Computed values

When ordered Mo₂.₅W₀.₅Si (space group P-4m2) is calculated with MS2, the ΔH_f is -0.21 eV atom⁻¹.
We ran r²SCAN+D3(BJ) on the Ag-Sn compound Ag₅Sn (space group Cmmm) (remark: doubtful: it includes the strain energy of another functional's geometry) and found that its ΔH_f is 0.02 eV atom⁻¹.